compound & symmetry & case & functional & remark & result & experimental value \\
\hline
wurtzite AlN & - & (112̄0)-oriented surface, 7.8 Å thin film & DFT (PBE) & - & surface energy per unit area 2.23 J m⁻² & - \\
Mg₄Sn₂SiGeN₈ & P1, no. 1 & - & PET-OMat-S+D3(BJ) (machine-learned potential) & - & GH 68.66 GPa; E_VRH 177.0 GPa; frequency of the highest optical mode at Γ in the computed cell 776.2 cm^-1; E_mix (ref. Mg₂SnSiN₄ and Mg₂SnGeN₄, both Pc) 1.003 meV/atom; Poisson's ratio νH in the Hill approximation 0.289; polycrystalline longitudinal sound velocity 7.152 km/s & - \\
Al₆P₂NAs₃ & P31m, no. 157 & - & r2SCAN meta-GGA & - & average volume per atom 19.4 Å3/atom & - \\
BiSbSTe₂ & R3m, no. 160 & two-dimensional structure, 2 monolayers & PBE+D3(BJ) & - & ⟨dNN⟩ 2.929 Å; vertical distance between the top and bottom atoms 16.93 Å; mean interlayer d-spacing 9.713 Å & - \\
thortveitite-type Cd₂V₂O₇ & - & - & PBE0 & - & calculated min. direct gap 4.932 eV & - \\
sudburyite (PdSb) & P6₃/mmc, no. 194 & Pt at the Pd position, 1 out of 16 & DFT (PBEsol) & - & cell parameter a 4.090 Å; cell length c 5.576 Å; ⟨dNN⟩ (dopant site, 8-fold coordination) 2.756 Å; ΔV/V (per-atom volumes) 0.105 % & - \\
ordered Si₀.₅Ge₂.₅N₄ & Pm, no. 6 & neutral Ge vacancy (site 3 of 5), supercell size: 28 atoms & AM05 & - & M_tot per cell 4 μ_B; largest local magnetic moment (spin contribution) 0.618 μ_B & - \\
Al₃N₂As & Imm2, no. 44 & (100)-oriented surface, 4.9 Å thin film & DFT (PBE) & - & electron affinity χ 4.09 eV & - \\
ordered Ge₀.₅Si₀.₅O₂ & P4̄2₁m, no. 113 & (001)-oriented surface, 5.6 Å thin film & PET-OMat-S (machine-learned potential) & - & surface energy per unit area 0.76 J m⁻² & - \\
HfZrSiGe & Pmn21 & (100) surface, 5.7 Å film & PET-MAD-S 1.6 (machine-learned potential) & - & surface energy per unit area 1.78 J m⁻² & - \\
ordered Si₀.₇₅Ge₀.₂₅O₂ & P3m1, no. 156 & - & SCAN & doubtful: it includes the strain energy of another functional's geometry & E_f -2.68 eV per atom & - \\
Sn₄Si₄C₅Ge₃ & Pm, no. 6 & - & DFT-LDA & doubtful: it includes the strain energy of another functional's geometry & E_f 0.54 eV per atom & - \\
InGaZnO₄ & R3m, no. 160 & neutral In-on-Ga antisite defect, 28-site supercell, all Δμ = 0 relative to the elemental phases & MACE-MPA-0 (machine-learned potential) & - & ΔEf 1.26 eV & - \\
Li₃Au & Fm3̄m, no. 225 & Ga at the Li position (next to 8 Li), 1 out of 24 & r2SCAN meta-GGA & - & DOS near EF (about ±0.4 eV) 0.306 states/eV per atom & - \\
FePtNi6 & P4/mmm & neutral Ni vacancy (next to 8 Ni and 4 Pt), 32-atom cell, from the pure elements & DFT (PBE) & doubtful: it includes the strain energy of another functional's geometry & ΔEf 1.00 eV & - \\
Ga₂AsI & Cm, no. 8 & two-dimensional structure, 1 layer thick & rVV10 & - & E_f -0.21 eV per atom & - \\
hexagonal GaP & - & (101̄0)-oriented surface, 10.1 Å thin film & PET-OMat-S (machine-learned potential) & - & surface energy per unit area 0.64 J m⁻² & GaP (zinc-blende, F-43m): surface energy = 1.9 J/m² ((110) face) \\
CoNi₂Si₆ & Immm, no. 71 & Al at the Si position (next to 2 Co and 2 Ni), 1 out of 24 & r2SCAN meta-GGA & - & substitution energy -0.43 eV & - \\
WCrTe₄ & P6̄m2, no. 187 & - & rev-vdW-DF2 & - & cell parameter a 3.580 Å; cell length c 13.80 Å & - \\
Cd₃SSeTe & P3m1, no. 156 & I at the S position (site 1 of 2), 25% I doping & DFT (PBE) & - & cell parameter a 4.471 Å; cell length c 22.24 Å; ⟨dNN⟩ (dopant site, 4-fold coordination) 3.110 Å; ΔV/V (per-atom volumes) 4.909 % & - \\
CuP₂ & P2₁/c, no. 14 & (001)-oriented surface, 13.7 Å thin film & DFT-LDA & - & electron affinity χ 5.36 eV & - \\
Li₂S & Immm, no. 71 & Bi at the S position, 1-in-8 doping, with +3.6% equibiaxial strain parallel to (110) & PBE+D3(BJ) & doubtful: it includes the strain energy of another functional's geometry & substitution energy 4.44 eV & - \\
FeVS2Te2 & Cm & sheet, 2 layers & vdW-DF-C09 & - & magnetic moment per atom 0.15 μ_B/atom & - \\
GeSi₂ & C2/m, no. 12 & (100)-oriented surface, 5.8 Å layer with hydrogen surface passivation & HSE06 hybrid DFT & - & electron affinity χ 3.05 eV & - \\
Al₆P₃SbAs₂ & Pm, no. 6 & - & DFT (PBE) & - & E_f -0.47 eV per atom & - \\
SnPb₂GeSe₄ & P4/mmm, no. 123 & - & r2SCAN meta-GGA & - & bulk modulus B 53 GPa & - \\
TaMoN₂ & P3, no. 143 & neutral Ta vacancy (6-fold site), supercell size: 36 atoms & r2SCAN meta-GGA & - & average outward movement of the atoms coordinating the defect site 0.069 Å; maximum displacement of a host atom from its unrelaxed position 0.110 Å & - \\
C54 TiGe₂ & - & (100)-oriented surface, 8.7 Å thin film & r2SCAN meta-GGA & - & calculated band-gap energy 0.00 eV & bulk TiGe2 (Fddd): band gap = 0 eV (metallic, no gap) \\
Ba₂TiSnO₆ & P4mm, no. 99 & - & rigid-ion Morse (force field) & doubtful & average volume per atom 13.4 Å3/atom & - \\
Ta₄Cu₃PtAl₈ & Immm, no. 71 & - & PET-OMat-S (machine-learned potential) & - & frequency of the highest optical mode at Γ in the computed cell 329.9 cm^-1 & - \\
SrNi₂As₂ & I4/mmm, no. 139 & neutral As vacancy, 25-atom supercell, +3% in-plane biaxial strain, (001)-oriented in the ordered crystal's frame, pure-element reservoirs & r2SCAN meta-GGA & doubtful: it includes the strain energy of another functional's geometry & ΔEf 1.62 eV & - \\
CoRuGeSi & P4mm & (110) surface, 8.8 Å film & MACE-MPA-0 (machine-learned potential) & - & surface energy per unit area 1.17 J m⁻² & - \\